First-principles data

Formula  Symmetry  System  Theory  Result
Y2Mn5Co12  R3m  wavelength: 633, thickness: 10  r²SCAN, from the optical spectrum  ω_p,intra 3.30 eV
tetragonal CaGeN₂  I4̄2d, tetragonal  -  HSE06  net magnetization 0.00 Bohr magnetons per atom